[PBEsol] Mg₃Zr₄, (101) slab, slab thickness ca. 9 Å, Miller indices {771} in the underlying cubic lattice, Li substitution at the outermost Mg positions: density of states within about 0.2 eV of the Fermi level = 1.087 states/eV per atom
[HSE06] In₃Rh₇ [C2/m, no. 12], (100) face, 13.7 Å thick layer (remark: doubtful: it includes the strain energy of another functional's geometry): surface energy = 1.64 J/m2
[r2SCAN] LaTi2O6 [I-42m]: density of states within about 0.4 eV of the Fermi level = 0.499 states/eV per atom
[HSE06+D3(BJ)] Hf₄S₂Se₅Te [P3m1, no. 156]: density of states within about 0.4 eV of the Fermi level = 0.102 states/eV per atom